Computed values

Al₅Zn₇La in #44
functional: DFT-r2SCAN
formation energy per atom: -0.16 eV per atom

GaTbRb₂Si₄O₁₂ in #15
functional: DFT-r2SCAN
formation energy per atom: -2.96 eV per atom

Cu₂SrGeP in #107
functional: DFT-r2SCAN
formation energy per atom: -0.54 eV per atom

MnY₂Ge₂ in #12
functional: DFT-r2SCAN
formation energy per atom: -0.83 eV per atom

La₂SrSe₄ in #227
functional: r2SCAN+rVV10
formation energy per atom: -2.23 eV per atom

Sn₄Pd₄Ba₃ in #71
functional: DFT-r2SCAN
formation energy per atom: -0.70 eV per atom

ZnLaRbTe₃ in #63
functional: r2SCAN+rVV10
formation energy per atom: -1.33 eV per atom

K2NaH3 in P-3m1
functional: DFT-r2SCAN
formation energy per atom: -0.26 eV per atom

La2CoGe2 in C2/m
functional: DFT-r2SCAN
formation energy per atom: -0.68 eV per atom

GaNaFr₂Cl₆ in #225
functional: r2SCAN+rVV10
formation energy per atom: -1.97 eV per atom

Pt₆Ni₅Co in #71
functional: DFT-r2SCAN
formation energy per atom: -0.14 eV per atom

CeU4O10 in R-3m
functional: r2SCAN+U
formation energy per atom: -3.71 eV per atom

Au₂PtLa₅ in #55
functional: DFT-r2SCAN
formation energy per atom: -0.77 eV per atom

AuAg₂K₂ in #71
functional: DFT-r2SCAN
formation energy per atom: -0.13 eV per atom

MoAg₂CsBr₈ in #2
functional: r2SCAN+U+rVV10
formation energy per atom: -0.77 eV per atom

Rb2CuCdF6 in Cmmm
functional: r2SCAN+U
formation energy per atom: -2.55 eV per atom

Ga₄Au₃Ca₂ in #64
functional: DFT-r2SCAN
formation energy per atom: -0.54 eV per atom

Mo₆BaSe₈ Chevrel phase
functional: DFT-r2SCAN
formation energy per atom: -0.87 eV per atom

NpPb₂NaO₆ in #14
functional: DFT-r2SCAN
formation energy per atom: -2.04 eV per atom

K3NpBr6 in P21/c
functional: r2SCAN+rVV10
formation energy per atom: -1.96 eV per atom

MgSn2Se4 in C2/m
functional: r2SCAN+rVV10
formation energy per atom: -0.65 eV per atom

Mn₂Ba₃Ge₄O₁₄ in #5
functional: r2SCAN+U
formation energy per atom: -2.40 eV per atom

Ba₅Sb₃F in #140
functional: r2SCAN+rVV10
formation energy per atom: -1.81 eV per atom

C₁₄H₁₈Br₂N₂O₂ in #14
functional: r2SCAN+rVV10
formation energy per atom: -0.21 eV per atom

SnMnTlCl₅ in #15
functional: r2SCAN+U+rVV10
formation energy per atom: -1.26 eV per atom

Zn₃AgRh₂ in #123
functional: DFT-r2SCAN
formation energy per atom: -0.35 eV per atom

C₁₃H₁₇NO₃ in #2
functional: r2SCAN+rVV10
formation energy per atom: -0.24 eV per atom

PuCe₂O₆ in #164
functional: DFT-r2SCAN
formation energy per atom: -3.67 eV per atom

Al₄AgPd₃Y₂ in #115
functional: DFT-r2SCAN
formation energy per atom: -0.76 eV per atom

V₂Cr₃NaSe₈ in #12
functional: DFT-r2SCAN
formation energy per atom: -0.96 eV per atom

LaCsSiO₄ in #11
functional: DFT-r2SCAN
formation energy per atom: -3.11 eV per atom

Sn₄Au₃CuCa₂ in #115
functional: DFT-r2SCAN
formation energy per atom: -0.45 eV per atom